Calculated properties

optB88-vdW run on monoclinic GaIn3Se4 in Pm, two-dimensional (2D) nanosheet, 2 monolayers finished: cleavage energy = 0.29 J/m^2
PBEsol+D3 run on monoclinic Bi3SbSeTe5 in Cm, (010) face, 8.6-Å-thick slab (remark: doubtful: it includes the strain energy of another functional's geometry) finished: surface formation energy = 0.65 J/m^2
SevenNet-0 (machine-learned potential) run on rhombohedral AsGaInSb in R3m, (11-20) face, 6.6-Å-thick slab finished: surface formation energy = 0.39 J/m^2
DFT (PBEsol) run on rhombohedral CNNb2 in R-3m, (11-20) face, 7.8-Å-thick slab finished: E_vac − EF = 3.83 eV
PBE+D3(BJ) run on trigonal AsBrZr in P3m1, two-dimensional (2D) nanosheet, 2 monolayers finished: calculated band gap = 0.98 eV
DFT (PBE) run on orthorhombic MoSi4W in Cmmm, (100) face, 9.0-Å-thick slab (remark: doubtful: it includes the strain energy of another functional's geometry) finished: surface formation energy = 2.22 J/m^2
PBE+D3 run on Al3Ag in Pm-3m, (111) surface, 7.0 Å film finished: DOS within ~0.2 eV of EF = 0.372 states/eV per atom
PBE+D3(BJ) run on 2H-tantalum diselenide, neutral O at an interstitial site, supercell of 24 atoms, under tantalum-rich conditions finished: E_form = -0.99 eV